Computed values

r2SCAN gives the 99Ru Mössbauer parameters of CaRu₂PN in Cmcm, orthorhombic a δ(Ru) relative to metallic Ru of -0.32 mm/s, a Ru Mössbauer quadrupole coupling constant e²qQ of 0.48 mm/s, a Ru-site V_zz of 6.26 ×10²¹ V/m² and a (V_xx − V_yy)/V_zz at the Ru site of 0.94.

r2SCAN gives Hf₅TaRh₄ in P4/mmm, tetragonal an imaginary part of the interband dielectric function at 3 eV of 10 and an imaginary part of the interband dielectric function at 5 eV of 12.

r2SCAN predicts that Y₃Pd₂PtIn₃ in P-62m, hexagonal has an Y-site V_zz of 1.08 ×10²¹ V/m², a (V_xx − V_yy)/V_zz at the Y site of 0.66, a Pd-site V_zz of 14.9 ×10²¹ V/m², a (V_xx − V_yy)/V_zz at the Pd site of 0.00, a magnitude of e²qQ/h at the Pd site of 237 MHz and a Pd NQR frequency ν_NQR (highest line) of 71.2 MHz.

r2SCAN predicts that Y₄Pd₃Al in Pmm2, orthorhombic has a real relative permittivity (n² − k²) at 633 nm of -3.8 and an imaginary part of the relative permittivity at 633 nm of 14.

r2SCAN gives La₃AgGa in Cmcm, orthorhombic a 4s orbital population per Ga atom (occupied states) of 1.2, a mean energy of the filled gallium 4s states measured from the Fermi level of -5.90 eV, a 4p orbital population per Ga atom (occupied states) of 2.2 and a mean energy of the filled gallium 4p states measured from the Fermi level of -1.31 eV.

r2SCAN predicts that Nd₃NS₃ in Pnma, orthorhombic has a mean Bader effective charge Q_B of Nd of 1.94 e, a mean Bader effective charge Q_B of N of -1.72 e and a mean Bader effective charge Q_B of S of -1.37 e.

r²SCAN+rVV10 shifted to the HSE06 gap gives K₂Se₅ in P2₁2₁2₁, orthorhombic a computed blueshift of the absorption onset from the bandgap of 0.13 eV, a direct absorption edge (α = 10 μm⁻¹) of 1.98 eV, a direct absorption coefficient at 589 nm of 15 per μm and a limiting efficiency of a 0.5-micrometre-thick solar cell based on the direct absorption spectrum of 26.2 %.

HSE06 predicts that Mg₂MnO₄ in Cmmm, orthorhombic has a computed E_g of 4.08 eV.